Computed values

* MgCd2Sn2Se5 (space group R-3m), R-3m order with 20% unlike pairs: PET-OMAD-S (machine-learned potential) vt (polycrystal) 2.006 km/s, Debye temperature from elastic constants 233.3 K
* orthorhombic Ni3Co3Ga2 (space group Pmmm, #47): MACE-MPA-0 (machine-learned potential) (remark: without LO-TO splitting) ω_max(Γ) 239 cm⁻¹
* NbCo4Al3 (space group P4/mmm): LDA electronic density of states near the Fermi level (within about 0.2 eV) 0.403 states/eV per atom
* Al2CS (space group I-42d): PBEsol mean atomic volume 15.2 Å3/atom
* orthorhombic Sr4MgZn3Ge4 (space group Imm2, #44): SevenNet-0 (machine-learned potential) lowest zone-center optical phonon frequency (negative if imaginary) 25.67 cm⁻¹
* tetragonal TaNb2Mn3 (space group I4/mmm, #139), I4/mmm order with 56% unlike pairs: MACE-MPA-0 (machine-learned potential) mean atomic volume 14.4 Å3/atom
* hexagonal ScV2B6 (space group P6/mmm, #191), P6/mmm order with 42% unlike pairs: PET-OMat-S (machine-learned potential) heat of formation -0.78 eV per atom
* Sn2SeS3 (space group Pmc21), on the lattice of Pb2SeS3: LDA electronic density of states near the Fermi level (within about 0.4 eV) 0.103 states/eV per atom
* rhombohedral NbS2H (space group R3m, #160): r2SCAN (remark: doubtful: it includes the strain energy of another functional's geometry) heat of formation -1.00 eV per atom
* SnS2 (space group P21/c), -3% biaxial strain in the (100) plane: HSE06+D3 mean atomic volume 28.1 Å3/atom
* Pb2Cd2SnS5 (space group I4mm), +0.5% biaxial strain in the (110) plane: PET-OMAD-S (machine-learned potential) elastic strain energy 0.446 meV atom⁻¹, ⟨σ∥⟩ (tension positive) 0.633 GPa
* hexagonal NbFe6Ge4Si2 (space group P6/mmm, #191): HSE06 (remark: doubtful: this method may have relaxed the cell to another structure than the given one) electronic density of states near the Fermi level (within about 0.4 eV) 0.300 states/eV per atom, largest atomic spin magnetic moment 2.899 Bohr magnetons
* rhombohedral SrBi3Fe3TiO12 (space group R3, #146): PBEsol magnetization M 0.55 μB per atom
* rhombohedral HgGaSbSe (space group R3m, #160), on the lattice of HgGaSbTe: SevenNet-l3i5 (machine-learned potential) elastic tensor component C44 12.75 GPa, Poisson's ratio νH in the Hill approximation 0.247, longitudinal acoustic velocity (polycrystalline average) 2.792 km/s, vt (polycrystal) 1.618 km/s, Debye temperature from elastic constants 166.3 K
* hexagonal CrPdP (space group P-62m, #189), spins 120° order: rVV10 electronic density of states near the Fermi level (within about 0.2 eV) 0.867 states/eV per atom, largest atomic spin magnetic moment 2.707 Bohr magnetons, total energy with respect to the solution started from parallel spins 178.3 meV per Cr atom
* monoclinic V2Mo2Se3Te5 (space group Cm, #8), at 8 GPa: vdW-DF2 electronic density of states near the Fermi level (within about 0.4 eV) 0.607 states/eV per atom
* monoclinic C8H10S4 (space group P21, #4): LDA (remark: doubtful: it includes the strain energy of another functional's geometry) heat of formation -0.12 eV per atom
* orthorhombic FeCdGa5 (space group Ama2, #40), on the lattice of FeAl5Cd: r2SCAN electronic density of states near the Fermi level (within about 0.4 eV) 0.344 states/eV per atom
* orthorhombic CaEuFe4Si4 (space group Cmmm, #65): SCAN+rVV10 magnetization M 1.02 μB per atom
* trigonal KLi2IrH6 (space group P-3m1, #164): PBEsol mean atomic volume 13.0 Å3/atom
* hexagonal YPt3B2 (space group P6/mmm, #191): HSE12s electronic density of states near the Fermi level (within about 0.2 eV) 0.446 states/eV per atom
* LaAuS2 (space group Pc): PBEsol (remark: without LO-TO splitting) ω_max(Γ) 380 cm⁻¹
* trigonal Ge3Sn8C (space group P3m1, #156), +3% biaxial strain in the (0001) plane: AM05 electronic density of states near the Fermi level (within about 0.4 eV) 0.174 states/eV per atom
* rhombohedral YCo2NiGa4 (space group R-3m, #166): SevenNet-l3i5 (machine-learned potential) B0 108 GPa
* rhombohedral LuNi2TaO6 (space group R3, #146): PBEsol+DMFT maximum long-time d-shell magnetic moment in the paramagnetic phase 1.873 Bohr magnetons, max. d-shell μ_inst 1.914 Bohr magnetons
* rhombohedral Ni2Se3 (space group R-3m, #166): r2SCAN+rVV10 heat of formation -0.29 eV per atom
* rhombohedral CB4Cl6O (space group R3m, #160), +4.5% shear strain between [11-20] and [0001]: rVV10 elastic strain energy 0.581 meV atom⁻¹, shear stress 0.198 GPa
* cubic MgPdNiIn (space group F-43m, #216): r2SCAN mean atomic volume 15.6 Å3/atom
* trigonal NbTi2SiC4 (space group P3m1, #156): MACE-MPA-0 (machine-learned potential) (remark: without LO-TO splitting) ω_max(Γ) 562 cm⁻¹
* Mg4NiPdGe2 (space group P-6m2): PET-OMat-S (machine-learned potential) elastic tensor component C44 43.60 GPa, Poisson's ratio νH in the Hill approximation 0.249, longitudinal acoustic velocity (polycrystalline average) 5.287 km/s, vt (polycrystal) 3.058 km/s, Debye temperature from elastic constants 389.6 K
* β-manganese monoboride, spins up-down-up-down: LDA largest atomic spin magnetic moment 0.607 Bohr magnetons
* monoclinic Ag6Cu3AlIn2 (space group C2/m, #12): r2SCAN heat of formation 0.02 eV per atom